Calculated properties

compound	space group	functional	result	lab value
orthorhombic Sr2Ti3O8	Cmmm	r²SCANh	ε_inf 5.47; lowest zone-center optical phonon frequency -262 cm⁻¹; top of the phonon spectrum at Γ with the LO–TO correction applied 831 cm⁻¹	-
cubic KMgBO3	P2_13	r²SCANh	ε_inf 2.33; lowest zone-center optical phonon frequency 102 cm⁻¹; top of the phonon spectrum at Γ with the LO–TO correction applied 1412 cm⁻¹	-
orthorhombic MgGaF5	C222_1	r²SCAN0	ε_inf 2.03; lowest zone-center optical phonon frequency 118 cm⁻¹; top of the phonon spectrum at Γ with the LO–TO correction applied 684 cm⁻¹	-
Ga2AlN3	Imm2	r²SCANh	ε_inf 4.81; lowest zone-center optical phonon frequency 183 cm⁻¹; top of the phonon spectrum at Γ with the LO–TO correction applied 829 cm⁻¹	-
monoclinic CaLaFeTaO6	Pc	HSE06, on the structure from r²SCAN+U	ε_inf 4.33	-
α-strontium pyrovanadate	P-1	r²SCAN	ε_inf 3.42; lowest zone-center optical phonon frequency 46 cm⁻¹; top of the phonon spectrum at Γ with the LO–TO correction applied 970 cm⁻¹	-
Al2GeTe	I-42d	HSE	ε_inf 9.88; lowest zone-center optical phonon frequency 76 cm⁻¹; top of the phonon spectrum at Γ with the LO–TO correction applied 403 cm⁻¹	-
monoclinic YSnF7	P2_1	r²SCAN0	ε_inf 2.03; lowest zone-center optical phonon frequency 29 cm⁻¹; top of the phonon spectrum at Γ with the LO–TO correction applied 668 cm⁻¹	-
monoclinic Cu2Al2Te3S	C2	r²SCAN	ε_inf 8.07; lowest zone-center optical phonon frequency 65 cm⁻¹; top of the phonon spectrum at Γ with the LO–TO correction applied 417 cm⁻¹	-
orthorhombic SnGe3O8	Immm	r²SCANh	ε_inf 3.89; lowest zone-center optical phonon frequency 137 cm⁻¹; top of the phonon spectrum at Γ with the LO–TO correction applied 875 cm⁻¹	-
Li7TaO6	R3	r²SCANh	ε_inf 3.14; lowest zone-center optical phonon frequency 190 cm⁻¹; top of the phonon spectrum at Γ with the LO–TO correction applied 809 cm⁻¹	-
rhombohedral Ba4PtO6	R-3c	r²SCAN0	ε_inf 4.07; lowest zone-center optical phonon frequency 55 cm⁻¹; top of the phonon spectrum at Γ with the LO–TO correction applied 555 cm⁻¹	-
TiGe7O16	Immm	HSE	ε_inf 4.10; lowest zone-center optical phonon frequency 114 cm⁻¹; top of the phonon spectrum at Γ with the LO–TO correction applied 870 cm⁻¹	-
orthorhombic bismuth metasilicate	Cmc2_1	r²SCAN	ε_inf 4.60	-
rhombohedral Ca3Ge9B36C	R3m	r²SCAN	ε_inf 8.89; lowest zone-center optical phonon frequency 118 cm⁻¹; top of the phonon spectrum at Γ with the LO–TO correction applied 1039 cm⁻¹; mean polar phonon frequency 215 cm⁻¹	-
Ba3ZnO4	R-3c	HSE	ε_inf 3.74; lowest zone-center optical phonon frequency 54 cm⁻¹; top of the phonon spectrum at Γ with the LO–TO correction applied 595 cm⁻¹	-
monoclinic Mg2Ta2O7	C2/m	r²SCAN	ε_inf 3.32; lowest zone-center optical phonon frequency 28 cm⁻¹; top of the phonon spectrum at Γ with the LO–TO correction applied 1034 cm⁻¹	-
tetragonal Ca2PdH4	I4/mmm	HSEsol	ε_inf 10.65; lowest zone-center optical phonon frequency 122 cm⁻¹; top of the phonon spectrum at Γ with the LO–TO correction applied 1833 cm⁻¹	-
orthorhombic perovskite strontium zirconate	Pnma	r²SCANh	ε_inf 4.05; lowest zone-center optical phonon frequency 96 cm⁻¹; top of the phonon spectrum at Γ with the LO–TO correction applied 800 cm⁻¹	-
monoclinic HgZn2Se3	Cc	r²SCANh	ε_inf 7.20; lowest zone-center optical phonon frequency 31 cm⁻¹; top of the phonon spectrum at Γ with the LO–TO correction applied 239 cm⁻¹	-
δ-gallium selenide	P6_3mc	r²SCAN	ε_inf 6.76	GaSe (phase not stated): electronic permittivity 6.55
rhombohedral Ti8O13	R-3	r²SCANh	ε_inf 14.11; lowest zone-center optical phonon frequency 20 cm⁻¹; top of the phonon spectrum at Γ with the LO–TO correction applied 771 cm⁻¹	-
orthorhombic Sr4Zr3O10	Fmm2	r²SCAN	ε_inf 4.04; lowest zone-center optical phonon frequency -25 cm⁻¹; top of the phonon spectrum at Γ with the LO–TO correction applied 756 cm⁻¹	-
monoclinic copper germanium sulfide	Cc	r²SCAN	ε_inf 11.52; lowest optic-mode frequency ω_opt,min 68 cm⁻¹; top of the phonon spectrum at Γ with the LO–TO correction applied 408 cm⁻¹; maximum refractive index n over all polarization directions 3.53; mean Born dynamical charge on Ge 3.06 e	-
hexagonal Zn2TiON2	P6_3mc	r²SCAN	ε_inf 6.11; lowest zone-center optical phonon frequency 92 cm⁻¹; top of the phonon spectrum at Γ with the LO–TO correction applied 782 cm⁻¹; mean polar phonon frequency 411 cm⁻¹	-
tetragonal Cu2AlBS4	I-4	HSEsol	ε_inf 6.19; lowest zone-center optical phonon frequency 90 cm⁻¹; top of the phonon spectrum at Γ with the LO–TO correction applied 679 cm⁻¹	-
orthorhombic Hg2BeTe3	Cmc2_1	r²SCANh	ε_inf 9.46; lowest zone-center optical phonon frequency 24 cm⁻¹; top of the phonon spectrum at Γ with the LO–TO correction applied 447 cm⁻¹	-
orthorhombic lanthanum indate	-	r²SCANh	ε_inf 4.26; lowest zone-center optical phonon frequency 77 cm⁻¹; top of the phonon spectrum at Γ with the LO–TO correction applied 627 cm⁻¹	-
double perovskite Sr2GdRuO6	-	HSE06, on the structure from r²SCAN	ε_inf 4.90	-
orthorhombic Li3GaSiO5	Pna2_1	HSE	ε_inf 2.69; lowest zone-center optical phonon frequency 71 cm⁻¹; top of the phonon spectrum at Γ with the LO–TO correction applied 1087 cm⁻¹	-
monoclinic Cu2Ga2Se3S	C2	r²SCAN	ε_inf 8.91; lowest zone-center optical phonon frequency 67 cm⁻¹; top of the phonon spectrum at Γ with the LO–TO correction applied 349 cm⁻¹; mean polar phonon frequency 230 cm⁻¹	-
orthorhombic HgTi2O5	Cmcm	HSE	ε_inf 3.81; lowest zone-center optical phonon frequency -31 cm⁻¹; top of the phonon spectrum at Γ with the LO–TO correction applied 1057 cm⁻¹	-